Calculated properties

HSE06 on r2SCAN geometries gives an O atom (of a hydroxyl; neighbours In at 2.13 Å (which has 6 O), In at 2.22 Å (6 O); H at 0.991 Å; 0.99 Å from the defect) at interstitial H (charge -1; as a hydroxyl; nearest metals In at 2.6 Å, Zn at 2.7 Å, In at 2.7 Å, In at 2.7 Å and Zn at 2.8 Å) in amorphous In-Zn mixed oxide with a molar In-to-Zn ratio of 2:1 (remark: such values missed their lab check; a learned potential made the glass; it may ionize in a larger cell; metals trap two of the electrons, and in HSE06 such forms are almost never as stable as charge +1) a quadrupole coupling C_Q of ¹⁷O of -4.70 MHz and a field-gradient asymmetry η of 0.30.